Bi2Sc5As in Pnma | r2SCAN | 3d-projected electron count per Sc site in the occupied bands 1.9 | normalized first moment of the occupied Sc 3d projected density of states about EF -1.66 eV | 6s-projected electron count per Bi site in the occupied bands 1.6 | normalized first moment of the occupied Bi 6s projected density of states about EF -11.67 eV | 6p-projected electron count per Bi site in the occupied bands 4.0 | normalized first moment of the occupied Bi 6p projected density of states about EF -3.27 eV
Au4Ba in C2/m | r2SCAN | 5p-projected electron count per Ba site in the occupied bands 6.0 | normalized first moment of the occupied Ba 5p projected density of states about EF -13.52 eV | 5d-projected electron count per Au site in the occupied bands 9.8 | normalized first moment of the occupied Au 5d projected density of states about EF -4.00 eV
La4CaSi3O13 in P63 | r2SCAN | 2p-projected electron count per O site in the occupied bands 5.0 | mean energy of the filled oxygen 2p states measured from the valence band edge -2.04 eV
W2NbSe2S4 in R3m | r²SCAN+rVV10 | 3p-projected electron count per S site in the occupied bands 4.3 | normalized first moment of the occupied S 3p projected density of states about EF -4.23 eV
Au3Mg in I4/mmm | r2SCAN | 5d-projected electron count per Au site in the occupied bands 9.8 | normalized first moment of the occupied Au 5d projected density of states about EF -4.80 eV
CaY2Zn6 in P6/mmm | r2SCAN | 4d-projected electron count per Y site in the occupied bands 2.7 | normalized first moment of the occupied Y 4d projected density of states about EF -1.84 eV | 3d-projected electron count per Zn site in the occupied bands 10 | normalized first moment of the occupied Zn 3d projected density of states about EF -7.20 eV
IrCo3La2As4 in P-4m2 | r2SCAN | 5d-projected electron count per La site in the occupied bands 2.3 | 4f-projected electron count per La site in the occupied bands 0.2 | normalized first moment of the occupied La 4f projected density of states about EF -1.88 eV | 3d-projected electron count per Co site in the occupied bands 7.9 | normalized first moment of the occupied Co 3d projected density of states about EF -1.69 eV | 5d-projected electron count per Ir site in the occupied bands 8.1
CuSm2RbS4 in Cmcm | r2SCAN | 4p-projected electron count per Rb site in the occupied bands 6.0 | mean energy of the filled rubidium 4p states measured from the valence band edge -10.63 eV | 5d-projected electron count per Sm site in the occupied bands 1.9 | 3d-projected electron count per Cu site in the occupied bands 9.7 | mean energy of the filled copper 3d states measured from the valence band edge -1.70 eV | 3p-projected electron count per S site in the occupied bands 4.9